Calculated properties

compound; system; method; remark; harmonic frequency [cm⁻¹]
α-cristobalite SiO2(101) with 4.9 single silanols per nm²; "band of the Si-O stretch of OH bonded to Si (mixed with the bend of OH bonded to Si; the lower in wavenumber of 2 such; one mode per cell) at the reacting site after the step O-H* + Ru(EtCp)(dmpd) → O-Ru(dmpd)* + EtCpH (dmpd = 2,4-dimethylpentadienyl), 1.6 nm² cell"; DFT-PBEsol; "such values missed their lab check in r2SCAN+rVV10; the product may have lower forms"; 892